Simulation summary

According to r²SCAN+rVV10, the etch step F2(g) → F (on a further Ge and a further Ge) + F (on the site's neighbour Ge), with the surface's Ge-Ge parted (the first reaction of F2 near the Ge-Ge back bond of (*Ge)2(*GeF)GeF) on fluorine-passivated Ge(100)-2×1 surface with one fluorine atom on each dimer atom (1.28 nm² surface cell) has an out-of-plane dipole change per cell at the transition state (relative to the surface before reaction, positive outwards) of -0.01 e Å and a shift in the cell's outward dipole moment in the adsorbed-product state, referenced to the surface before the step of -0.02 e Å. According to r²SCAN+rVV10, the reaction N-H* + ScCp3 → N-Sc(C5H5)2* + CpH (first ligand exchange) on (0001) face of β-Si$_{3}$N$_{4}$ bearing 6.0 NH$_{2}$ and 6.0 NH per 100 Å² (1.50 nm² supercell) has a difference in surface-normal dipole per cell, reacted surface without any gaseous product minus the step's starting surface (positive towards the vacuum) of -0.05 e Å. According to r²SCAN+rVV10, the etch step (*Si)3Si(OCH3) + HF(g) → (*Si)2SiF(OCH3) + *SiH (HF breaking the Si-Si back bond) on (111)-oriented silicon in which every top surface atom carries one H atom (1.15 nm² surface cell) has an out-of-plane dipole change per cell at the transition state (relative to the surface before reaction, positive outwards) of -0.05 e Å, a net charge on the reacting F atom at the transition state from Hirshfeld population analysis of -0.15 e, a net charge on the reacting H atom at the transition state from Hirshfeld population analysis of 0.02 e and a shift in the cell's outward dipole moment in the adsorbed-product state, referenced to the surface before the step of -0.01 e Å. At the r²SCAN+rVV10 level, the reaction N2H4(g) + H* → N2H3* + H2(g) (exchange with a surface group; the molecule's H atom bonds to the surface group's H atom, and the rest of the molecule stays on the surface) at a surface Al atom on otherwise bare AlN(10$\bar{1}$0) surface (1.23 nm² supercell) shows a difference in surface-normal dipole per cell, reacted surface without any gaseous product minus the step's starting surface (positive towards the vacuum) of 0.35 e Å.